Computed values

We ran HSE06 + SOC on holes in the valence band of P<sub>2</sub>S<sub>7</sub> (P-1) and found that its Seebeck coefficient at 300 K (doping 1e+18 per cm³) is 620 μV/K, its Seebeck coefficient at 300 K (doping 1e+19 per cm³) is 422 μV/K, its Seebeck coefficient at 300 K (doping 1e+20 per cm³) is 227 μV/K and its Seebeck coefficient at 300 K (doping 1e+21 per cm³) is 60 μV/K.
We ran HSE06 + SOC on electrons in MgAl2Se4 (R-3m) and found that its Seebeck coefficient at 300 K (doping 1e+18 per cm³) is -292 μV/K, its Seebeck coefficient at 300 K (doping 1e+19 per cm³) is -120 μV/K, its Seebeck coefficient at 300 K (doping 1e+20 per cm³) is -62 μV/K and its Seebeck coefficient at 300 K (doping 1e+21 per cm³) is -55 μV/K.
When holes in Cd4TeSeS2 (I-42m, No. 121) is calculated with HSE06 + SOC, the Seebeck coefficient at 300 K (doping 1e+18 per cm³) is 436 μV/K, the Seebeck coefficient at 300 K (doping 1e+19 per cm³) is 255 μV/K, the Seebeck coefficient at 300 K (doping 1e+20 per cm³) is 131 μV/K and the Seebeck coefficient at 300 K (doping 1e+21 per cm³) is 50 μV/K.
When holes in the valence band of Ba<sub>5</sub>P<sub>4</sub> (Cmce) is calculated with r2SCAN + SOC (remark: The undoped crystal's own electrons and holes change the coefficient by 10 μV/K or more up to 10¹⁸ per cm³ at 900 K, and the second set's often at heavier doping and lower temperature too. Those values hang on the gap, and on giving electrons and holes the same relaxation time. r2SCAN usually makes a gap too narrow. HSE06 gives these bands a gap of 1.52 eV), the Seebeck coefficient at 300 K (doping 1e+18 per cm³) is 524 μV/K, the Seebeck coefficient at 300 K (doping 1e+19 per cm³) is 329 μV/K, the Seebeck coefficient at 300 K (doping 1e+20 per cm³) is 157 μV/K and the Seebeck coefficient at 300 K (doping 1e+21 per cm³) is 59 μV/K.
When holes in Cd4Te3Se (R3m) is calculated with r2SCAN + SOC (remark: The undoped crystal's own electrons and holes change the coefficient by 10 μV/K or more up to 10¹⁹ per cm³ at 900 K, and the second set's often at heavier doping and lower temperature too. Those values hang on the gap, and on giving electrons and holes the same relaxation time. r2SCAN usually makes a gap too narrow. HSE06 gives these bands a gap of 0.91 eV), the Seebeck coefficient at 300 K (doping 1e+18 per cm³) is 385 μV/K, the Seebeck coefficient at 300 K (doping 1e+19 per cm³) is 198 μV/K, the Seebeck coefficient at 300 K (doping 1e+20 per cm³) is 66 μV/K and the Seebeck coefficient at 300 K (doping 1e+21 per cm³) is 33 μV/K.
We ran r2SCAN + SOC on n-type carriers in Bi<sub>4</sub>Ta<sub>2</sub>O<sub>11</sub> (P-1) and found that its Seebeck coefficient at 300 K (doping 1e+18 per cm³) is -615 μV/K, its Seebeck coefficient at 300 K (doping 1e+19 per cm³) is -418 μV/K, its Seebeck coefficient at 300 K (doping 1e+20 per cm³) is -231 μV/K and its Seebeck coefficient at 300 K (doping 1e+21 per cm³) is -77 μV/K.
We ran HSE06 + SOC on holes in the valence band of α-BeBr<sub>2</sub> and found that its Seebeck coefficient at 300 K (doping 1e+18 per cm³) is 651 μV/K, its Seebeck coefficient at 300 K (doping 1e+19 per cm³) is 456 μV/K, its Seebeck coefficient at 300 K (doping 1e+20 per cm³) is 279 μV/K and its Seebeck coefficient at 300 K (doping 1e+21 per cm³) is 140 μV/K.
We ran r2SCAN + SOC on holes in the valence band of TlPt<sub>2</sub>S<sub>3</sub> (P-3m1) (remark: The undoped crystal's own electrons and holes change the coefficient by 10 μV/K or more up to 10¹⁹ per cm³ at 900 K, and the second set's often at heavier doping and lower temperature too. Those values hang on the gap, and on giving electrons and holes the same relaxation time. r2SCAN usually makes a gap too narrow. HSE06 gives these bands a gap of 1.51 eV) and found that its Seebeck coefficient at 300 K (doping 1e+18 per cm³) is 564 μV/K, its Seebeck coefficient at 300 K (doping 1e+19 per cm³) is 368 μV/K, its Seebeck coefficient at 300 K (doping 1e+20 per cm³) is 195 μV/K and its Seebeck coefficient at 300 K (doping 1e+21 per cm³) is 88 μV/K.
When holes in the valence band of Ba<sub>3</sub>In<sub>4</sub>O<sub>9</sub> (R32) is calculated with HSE06 + SOC, the Seebeck coefficient at 300 K (doping 1e+18 per cm³) is 765 μV/K, the Seebeck coefficient at 300 K (doping 1e+19 per cm³) is 567 μV/K, the Seebeck coefficient at 300 K (doping 1e+20 per cm³) is 368 μV/K and the Seebeck coefficient at 300 K (doping 1e+21 per cm³) is 168 μV/K.
When n-type carriers in BaAu<sub>2</sub>SnS<sub>4</sub> (I222) is calculated with r2SCAN + SOC (remark: The undoped crystal's own electrons and holes change the coefficient by 10 μV/K or more up to 10¹⁸ per cm³ at 900 K, and the second set's often at heavier doping and lower temperature too. Those values hang on the gap, and on giving electrons and holes the same relaxation time. r2SCAN usually makes a gap too narrow. HSE06 gives these bands a gap of 1.46 eV), the Seebeck coefficient at 300 K (doping 1e+18 per cm³) is -382 μV/K, the Seebeck coefficient at 300 K (doping 1e+19 per cm³) is -193 μV/K, the Seebeck coefficient at 300 K (doping 1e+20 per cm³) is -57 μV/K and the Seebeck coefficient at 300 K (doping 1e+21 per cm³) is -42 μV/K.
We ran r2SCAN + SOC on n-type carriers in AlPO<sub>4</sub> (P6<sub>2</sub>22) and found that its Seebeck coefficient at 300 K (doping 1e+18 per cm³) is -413 μV/K, its Seebeck coefficient at 300 K (doping 1e+19 per cm³) is -220 μV/K and its Seebeck coefficient at 300 K (doping 1e+20 per cm³) is -72 μV/K.
We ran HSE06 + SOC on n-type carriers in cubic ZrC and found that its Seebeck coefficient at 300 K (doping 1e+18 per cm³) is -9 μV/K, its Seebeck coefficient at 300 K (doping 1e+19 per cm³) is -9 μV/K, its Seebeck coefficient at 300 K (doping 1e+20 per cm³) is -9 μV/K and its Seebeck coefficient at 300 K (doping 1e+21 per cm³) is -8 μV/K.